Simulation summary

Formula  Method  Remark  Result
a single Os adatom on Ti(0001)  PBEsol  the program warned about an electronic state  nearest-neighbour distance to Ti at the saddle point for the most facile hop 2.27 angstrom; Δz from the clean surface's topmost atom, at the saddle point of the hop with the lowest activation energy 1.56 angstrom; adatom local spin magnetic moment, magnitude, by Hirshfeld analysis at the saddle of the minimum-barrier hop 0.00 μ_B
single W adatom on Ti-substituted Al(111) (Ti in 1/4 of the top layer)  r2SCAN+rVV10  the added element's arrangement is assumed  minimum adatom–Ti distance in the ground-state adsorption geometry 2.27 angstrom; adatom height at the lowest-energy site, relative to the outermost atom of the clean surface 1.61 angstrom; size of the adatom's Hirshfeld spin moment at its lowest-energy binding site 0.00 μ_B